Simulation summary

Task: estimate the r2SCAN+rVV10//rev-vdW-DF2 result for the SiCl4 adsorbate on Mo(110) (remark: the same calculation in rev-vdW-DF2 missed its lab check on binding energies).
Answer: adsorption free energy in the harmonic approximation at 200 °C and 10 Pa 0.42 eV, adsorption free energy in the harmonic approximation at 300 °C and 10 Pa 0.65 eV and adsorption free energy in the harmonic approximation at 400 °C and 10 Pa 0.88 eV

Task: estimate the rev-vdW-DF2 result for Ru(cymene)(chd) adsorbed on Ru(10-15) (chd: 1,3-cyclohexadiene, cymene: p-cymene) (remark: this method missed its lab check on binding energies).
Answer: adsorption free energy in the harmonic approximation at 200 °C and 10 Pa -4.28 eV, adsorption free energy in the harmonic approximation at 300 °C and 10 Pa -3.97 eV and adsorption free energy in the harmonic approximation at 400 °C and 10 Pa -3.66 eV